1. V₃Mo₃Si₂ (Pmm2, #25): r2SCAN lightness (L*) 82, CIELAB red-green coordinate a* 0.00, CIE b* 2, colour coordinate C* (CIELAB) 2